Q: What does hybrid DFT (HSE06) give for neutral Oᵢ in Sc₃In₃Al₂N₈ (P3m1) (32-site supercell)?
A: The calculated largest spacing between adjacent energy levels near the Fermi level is 2.622 eV and the calculated gap between the highest occupied and lowest unoccupied levels is 2.622 eV.